compound  symmetry  case  functional  result  observed
trigonal HfSnSSe3  P3m1  biaxial ε∥ = -1%, (0001) plane  r2SCAN+D3(BJ)  mean electron effective mass 0.39 m_e  -
MnFe2O4  Fd-3m  -  DFT (PBE)  net magnetic moment 1.00 μB/atom  saturation moment per atom 0.71 μB
MnAlSn  P4/nmm  -  DFT-LDA  theoretical band gap 0.00 eV  -
orthorhombic AgTlTe  Pnma  -  DFT (PBEsol)  mean electron effective mass 0.17 m_e  -